Calculated properties

According to DFT-r2SCAN, InGa3AlAs3Sb2 [Cm] has a mixing enthalpy with respect to R3m Ga4AlAs3Sb2 and R3m In4AlAs3Sb2 of 9.355 meV/atom.